TiSi3C4 in Pmm2, orthorhombic | r²SCAN | a-axis length: 3.126 Å | b: 6.321 Å | c lattice constant: 4.460 Å | calculated density: 3.395 g/cm3 | average nearest-neighbor distance: 1.904 Å | smallest first-neighbour distance of titanium: 2.007 Å
ordered CsK0.5Rb0.5Se0.25S0.75 in Fmm2, orthorhombic | AM05 (remark: doubtful: it includes the strain energy of another functional's geometry) | mixing energy relative to Cs2KRbS2 and Cs2KRbSe2 in the P-4m2 structure: 1.695 meV atom⁻¹
ordered LiBa0.25Sr0.75P in C2/m, monoclinic | PET-OMAD-S (machine-learned potential) | G_Hill: 32.28 GPa | E_Hill: 77.47 GPa | max. Γ phonon freq. (computed cell): 413.3 cm-1 | mixing energy relative to LiBaP and LiSrP in the P63/mmc structure: 5.362 meV atom⁻¹ | Poisson's ratio from the Hill-averaged bulk and shear moduli: 0.200 | polycrystalline P-wave velocity: 5.020 km/s
Cs6H4IBr in C2/m, monoclinic | r²SCAN | max. Γ phonon freq. (computed cell): 631.4 cm-1 | mixing energy relative to Cs3H2Br and Cs3H2I in the P-3m1 structure: 2.368 meV atom⁻¹